DFT-r2SCAN gives Pd7Ag6 (space group R-3m) a bulk modulus K of 131 GPa.
r2SCAN+rVV10 gives CsBiF6 (space group R-3) a bulk modulus K of 19 GPa.
DFT-r2SCAN gives Sc4ZrO (space group C2/c) a bulk modulus K of 84 GPa.
r2SCAN+rVV10 predicts that K2Ag2GeSe4 (space group Fddd) has a bulk modulus K of 27 GPa.
DFT-r2SCAN gives AgBiCl4 (space group P2/c) a bulk modulus K of 32 GPa.
DFT-r2SCAN predicts that hexagonal ReB2 (space group P6_3/mmc) has a bulk modulus K of 354 GPa. In experiments on it, the bulk modulus is 334 GPa.
DFT-r2SCAN predicts that Ti6BN3 (space group P2_1/m) has a bulk modulus K of 211 GPa.
r2SCAN+rVV10 gives La3Pd2Cu3 (space group Cmcm) a bulk modulus K of 64 GPa.